Calculated properties

gas-phase formation of Rh(CH₃CH₂O)Cl₂ and HCl from RhCl₃ and CH₃CH₂OH by protonolysis; collision-limit rate theory on r2SCAN-D4//ωB97X-D3(BJ) (remark: the same calculation in ωB97M-V missed its lab check on rates; no saddle was found, and the real rate may be far lower; a ground state's spin is unsure); common logarithm of an upper bound on the second-order rate coefficient in cm³ molecule⁻¹ s⁻¹ at 100 °C in the infinite-pressure limit -9.8; common logarithm of an upper bound on the second-order rate coefficient in cm³ molecule⁻¹ s⁻¹ at 200 °C in the infinite-pressure limit -9.9; common logarithm of an upper bound on the second-order rate coefficient in cm³ molecule⁻¹ s⁻¹ at 300 °C in the infinite-pressure limit -10.0; common logarithm of an upper bound on the second-order rate coefficient in cm³ molecule⁻¹ s⁻¹ at 400 °C in the infinite-pressure limit -10.0
gas-phase formation of Ta(CH₃O)₃F₂ and HF from Ta(CH₃O)₂F₃ and CH₃OH by protonolysis; collision-limit rate theory on PW6B95-D3(BJ)//ωB97X-D3(BJ) (remark: the same calculation in ωB97M-V missed its lab check on rates; no saddle was found, and the real rate may be far lower); common logarithm of an upper bound on the second-order rate coefficient in cm³ molecule⁻¹ s⁻¹ at 100 °C in the infinite-pressure limit -13.8; common logarithm of an upper bound on the second-order rate coefficient in cm³ molecule⁻¹ s⁻¹ at 200 °C in the infinite-pressure limit -13.1; common logarithm of an upper bound on the second-order rate coefficient in cm³ molecule⁻¹ s⁻¹ at 300 °C in the infinite-pressure limit -12.7; common logarithm of an upper bound on the second-order rate coefficient in cm³ molecule⁻¹ s⁻¹ at 400 °C in the infinite-pressure limit -12.3
vapor-phase ligand metathesis of WBr₅ with AlCl₃ giving WBr₄Cl and AlBrCl₂; collision-limit rate theory on ωB97M-V//ωB97X-D3(BJ) (remark: not checked against measurements; no saddle was found, and the real rate may be far lower; strong spin-orbit coupling is left out); common logarithm of an upper bound on the second-order rate coefficient in cm³ molecule⁻¹ s⁻¹ at 100 °C in the infinite-pressure limit -9.8; common logarithm of an upper bound on the second-order rate coefficient in cm³ molecule⁻¹ s⁻¹ at 200 °C in the infinite-pressure limit -9.7; common logarithm of an upper bound on the second-order rate coefficient in cm³ molecule⁻¹ s⁻¹ at 300 °C in the infinite-pressure limit -9.7; common logarithm of an upper bound on the second-order rate coefficient in cm³ molecule⁻¹ s⁻¹ at 400 °C in the infinite-pressure limit -9.7
the gas-phase ligand exchange NbH3Cl2 + AlH3 → NbH4Cl + AlH2Cl; collision-limit rate theory on CCSD(T)//ωB97X-D3(BJ) (remark: not checked against measurements; no saddle was found, and the real rate may be far lower; the pair may be trapped as a complex); common logarithm of an upper bound on the second-order rate coefficient in cm³ molecule⁻¹ s⁻¹ at 100 °C in the infinite-pressure limit -15.8; common logarithm of an upper bound on the second-order rate coefficient in cm³ molecule⁻¹ s⁻¹ at 200 °C in the infinite-pressure limit -14.1; common logarithm of an upper bound on the second-order rate coefficient in cm³ molecule⁻¹ s⁻¹ at 300 °C in the infinite-pressure limit -13.0; common logarithm of an upper bound on the second-order rate coefficient in cm³ molecule⁻¹ s⁻¹ at 400 °C in the infinite-pressure limit -12.3
gas-phase protolysis Rh(hfac)(CO)2 + HN(CH3)2 → Rh(N(CH3)2)(CO)2 + Hhfac, Hhfac: hexafluoroacetylacetone (enol), hfac: hexafluoroacetylacetonate; collision-limit rate theory on PW6B95-D3(BJ)//ωB97X-D3(BJ) (remark: the same calculation in ωB97M-V missed its lab check on rates; no saddle was found, and the real rate may be far lower); common logarithm of an upper bound on the second-order rate coefficient in cm³ molecule⁻¹ s⁻¹ at 100 °C in the infinite-pressure limit -29.0; common logarithm of an upper bound on the second-order rate coefficient in cm³ molecule⁻¹ s⁻¹ at 200 °C in the infinite-pressure limit -24.5; common logarithm of an upper bound on the second-order rate coefficient in cm³ molecule⁻¹ s⁻¹ at 300 °C in the infinite-pressure limit -21.6; common logarithm of an upper bound on the second-order rate coefficient in cm³ molecule⁻¹ s⁻¹ at 400 °C in the infinite-pressure limit -19.5
the gas-phase oxidative addition Ru(CO)4 + HBr → RuHBr(CO)4; collision theory for hard spheres 5 Å across (remark: not checked against measurements; no saddle was found, and the real rate may be far lower; may be far slower at low pressure); common logarithm of an upper bound on the second-order rate coefficient in cm³ molecule⁻¹ s⁻¹ at 100 °C in the infinite-pressure limit -9.5; common logarithm of an upper bound on the second-order rate coefficient in cm³ molecule⁻¹ s⁻¹ at 200 °C in the infinite-pressure limit -9.5; common logarithm of an upper bound on the second-order rate coefficient in cm³ molecule⁻¹ s⁻¹ at 300 °C in the infinite-pressure limit -9.4; common logarithm of an upper bound on the second-order rate coefficient in cm³ molecule⁻¹ s⁻¹ at 400 °C in the infinite-pressure limit -9.4
gas-phase protolysis Ni(acac)2 + HN(CH3)2 → Ni(N(CH3)2)(acac) + Hacac, Hacac: acetylacetone (enol), acac: acetylacetonate; collision-limit rate theory on PW6B95-D3(BJ)//ωB97X-D3(BJ) (remark: the same calculation in ωB97M-V missed its lab check on rates; no saddle was found, and the real rate may be far lower; a ground state's spin is unsure); common logarithm of an upper bound on the second-order rate coefficient in cm³ molecule⁻¹ s⁻¹ at 100 °C in the infinite-pressure limit -24.0; common logarithm of an upper bound on the second-order rate coefficient in cm³ molecule⁻¹ s⁻¹ at 200 °C in the infinite-pressure limit -20.7; common logarithm of an upper bound on the second-order rate coefficient in cm³ molecule⁻¹ s⁻¹ at 300 °C in the infinite-pressure limit -18.5; common logarithm of an upper bound on the second-order rate coefficient in cm³ molecule⁻¹ s⁻¹ at 400 °C in the infinite-pressure limit -17.0